Calculated properties

- InGaAlAsSb2 in C222: DFT-LDA (remark: doubtful: it includes the strain energy of another functional's geometry) energy relative to the composition-weighted average of In<sub>2</sub>AlAsSb<sub>2</sub> and Ga<sub>2</sub>AlAsSb<sub>2</sub> in their F222 forms 9.597 meV per atom